Task: estimate the r2SCAN-L result for neutral antisite W on the Cr sublattice in inverse trirutile Cr2WO6 [P42/mnm] (simulation box of 36 atoms) (remark: not the ground state; doubtful: the moment doesn't fit the electron count, so bands are partly filled on this k-mesh).
Answer: net spin moment of the cell 20.29 μB and largest spin moment on one atom 2.801 μB

Q: What does DFT (r2SCAN) give for a neutral missing La atom in LiLa2CuO2S2 [P-4m2] (simulation box of 32 atoms) (remark: doubtful: the moment doesn't fit the electron count, so bands are partly filled on this k-mesh)?
A: The net spin moment of the cell is 0.866 μB and the largest spin moment on one atom is 0.080 μB.

Task: estimate the DFT-PBEsol result for B substituting for C in TiSiC2 [P-4m2] (1 in 16).
Answer: net spin moment of the cell 1 μB and largest spin moment on one atom 0.279 μB

Task: estimate the r2SCAN+rVV10 result for neutral antisite Pb on the Br sublattice (next to 3 Pb) in a sheet of CaPb2Br6 (simulation box of 27 atoms).
Answer: net spin moment of the cell 1 μB and largest spin moment on one atom 0.332 μB

Q: What does DFT-PBEsol give for a neutral I vacancy (site 2 of 2) in Na2LaTlI6 [R3] (30-atom cell)?
A: The net spin moment of the cell is 1 μB and the largest spin moment on one atom is 0.192 μB.

Task: estimate the AM05 result for substitutional Pd on the Zn site in ZnWO4 (zinc tungstate) [P2/c] (on 1 of 4 sublattice sites).
Answer: net spin moment of the cell 1.999 μB and largest spin moment on one atom 1.180 μB

Q: What does LDA+U give for neutral interstitial O in LaNiO6At [P312] (simulation box of 27 atoms) (remark: doubtful: the moment doesn't fit the electron count, so bands are partly filled on this k-mesh)?
A: The net spin moment of the cell is 0.946 μB and the largest spin moment on one atom is 0.112 μB.

Task: estimate the optB88-vdW result for substitutional In on the Co site in TaCo2 [Fd-3m] (on 1 of 16 sublattice sites) (remark: doubtful).
Answer: net spin moment of the cell 0.002 μB

Q: What does rVV10 give for substitutional Bi on the Sn site in NbV2Sn2S10 [P-3m1] (on 1 of 6 sublattice sites) (remark: doubtful)?
A: The net spin moment of the cell is 6.679 μB.

Q: What does PBEsol+D3 give for substitutional Ge on the Tl site in Li2AgTlCl6 [R3] (on 1 of 4 sublattice sites)?
A: The net spin moment of the cell is 0.996 μB and the largest spin moment on one atom is 0.244 μB.

Q: What does DFT (LDA) give for substitutional I on the Te site (4-fold site) in CsAlTe2 [C2] (on 1 of 16 sublattice sites)?
A: The net spin moment of the cell is 1 μB and the largest spin moment on one atom is 0.447 μB.

Q: What does MN15-L give for neutral antisite In on the vanadium sublattice in InVO4 (indium vanadate) [Pnc2] (simulation box of 24 atoms)?
A: The net spin moment of the cell is 2 μB and the largest spin moment on one atom is 0.292 μB.

Task: estimate the r2SCAN+D3(BJ) result for substitutional As on the S site (next to 1 In, 2 Mg and 1 Sc) in MgScInS4 [Imma] (on 1 of 16 sublattice sites).
Answer: net spin moment of the cell 1 μB and largest spin moment on one atom 0.431 μB

Task: estimate the optB86b-vdW result for a neutral missing H atom in SrAsH [R3m] (simulation box of 48 atoms) (remark: doubtful).
Answer: net spin moment of the cell 0.498 μB and largest spin moment on one atom 0.098 μB

Task: estimate the BEEF-vdW result for substitutional N on the O site (site 2 of 7) in BaCdP2O7 (barium cadmium pyrophosphate) [P-1] (on 1 of 28 sublattice sites).
Answer: net spin moment of the cell 0.999 μB and largest spin moment on one atom 0.521 μB

Q: What does rSCAN give for W substituting for Sc in 2H-ScCuO2 [P63/mmc] (1 in 8)?
A: The net spin moment of the cell is 3 μB and the largest spin moment on one atom is 2.159 μB.

Task: estimate the DFT-PBEsol result for a neutral H interstitial in Rb3KZn2Ge2 [Pm] (simulation box of 32 atoms) (remark: doubtful).
Answer: net spin moment of the cell 0.249 μB and largest spin moment on one atom 0.009 μB

Task: estimate the DFT-PBEsol result for a neutral missing P atom (site 5 of 7) in In3Ga2Al2P7 [R3m] (simulation box of 42 atoms) (remark: doubtful).
Answer: net spin moment of the cell 0.333 μB and largest spin moment on one atom 0.033 μB

Task: estimate the r2SCAN+rVV10 result for substitutional In on the Si site in Cu2FeSiS4 [Pmn21] (on 1 of 4 sublattice sites) (remark: doubtful: the moment doesn't fit the electron count, so bands are partly filled on this k-mesh).
Answer: net spin moment of the cell 16.85 μB and largest spin moment on one atom 3.381 μB

Q: What does TASK give for substitutional Hf on the Te site (6-fold site) in Te4O9 [R-3] (on 1 of 16 sublattice sites)?
A: The net spin moment of the cell is 2.025 μB and the largest spin moment on one atom is 0.155 μB.

Task: estimate the DFT (LDA) result for substitutional S on the I site in SrHOI [P63mc] (on 1 of 8 sublattice sites) (remark: doubtful: the moment doesn't fit the electron count, so bands are partly filled on this k-mesh).
Answer: net spin moment of the cell 0.899 μB and largest spin moment on one atom 0.635 μB

Q: What does PBEsol+SOC give for substitutional Zn on the Pb site in pyrite-type lead dioxide (25% Zn-doped)?
A: The net spin moment of the cell is 2.016 μB, the largest spin moment on one atom is 0.285 μB and the largest orbital moment on one atom, in size is 0.005 μB.

Task: estimate the DFT (r2SCAN) result for substitutional C on the N site in InAl2NP2 [I-4m2] (on 1 of 5 sublattice sites).
Answer: net spin moment of the cell 1 μB and largest spin moment on one atom 0.534 μB

Q: What does TM give for substitutional Ta on the Ti site in Fe2TiO5 (ferric titanate) [C2/c] (on 1 of 4 sublattice sites)?
A: The net spin moment of the cell is 0.966 μB and the largest spin moment on one atom is 3.831 μB.

Q: What does HLE17 give for substitutional W on the Sn site in rock-salt tin telluride (on 1 of 16 sublattice sites)?
A: The net spin moment of the cell is 3.991 μB and the largest spin moment on one atom is 2.839 μB.

Q: What does DFT (r2SCAN) give for substitutional Br on the O site (site 3 of 3) in CsNbP2O8 [C2/m] (on 1 of 24 sublattice sites)?
A: The net spin moment of the cell is 1 μB and the largest spin moment on one atom is 0.500 μB.

Task: estimate the DFT-PBEsol result for substitutional Sb on the Si site (site 1 of 2) in LaYSiO5 [Pc] (on 1 of 4 sublattice sites).
Answer: net spin moment of the cell 1 μB and largest spin moment on one atom 0.201 μB

Q: What does MS1 give for substitutional Nb on the Cr site in CrO2F2 (chromyl fluoride) [P21/c] (on 1 of 8 sublattice sites)?
A: The net spin moment of the cell is 1.001 μB and the largest spin moment on one atom is 0.507 μB.

Task: estimate the DFT (LDA) result for neutral antisite Cl on the Mn sublattice in CsMnCl3 (cesium manganese chloride) [Pm-3m] (simulation box of 30 atoms).
Answer: net spin moment of the cell 2 μB and largest spin moment on one atom 4.634 μB

Q: What does optPBE-vdW give for a neutral O vacancy (3-fold site) in MnWO4 [Cmcm] (36-atom cell) (remark: not the ground state)?
A: The net spin moment of the cell is 30 μB and the largest spin moment on one atom is 4.469 μB.

Q: What does DFT-PBEsol give for a neutral missing Ge atom in La6SiGe2Se3 [C2/m] (simulation box of 36 atoms) (remark: doubtful)?
A: The net spin moment of the cell is 0.462 μB and the largest spin moment on one atom is 0.019 μB.

Task: estimate the TASK result for a neutral missing Cs atom in CsPbIrH6 [P3m1] (simulation box of 72 atoms).
Answer: net spin moment of the cell 1.004 μB and largest spin moment on one atom 0.158 μB